Simulation summary

| Compound | Case | Method | Remark | a-axis Born effective charge averaged over the Zn atoms [e] | Mean Born effective charge Z*bb of Zn [e] | Mean cc component of the Born effective charge tensor of Zn [e] | a-axis Born effective charge averaged over the O atoms [e] | Mean Born effective charge Z*bb of O [e] | Mean cc component of the Born effective charge tensor of O [e] |
|---|---|---|---|---|---|---|---|---|---|
| perovskite BaZrO3 with 1 Zn for Zr and 1 O vacancy in 8 formula units | lowest arrangement found, stress-free, space group Cm, pseudocubic axes a ≤ b ≤ c | PBEsol on r2SCAN+rVV10 geometries | not checked against measurements; its symmetry isn't settled | 2.91 | 2.91 | 1.56 | -2.85 | -2.85 | -2.77 |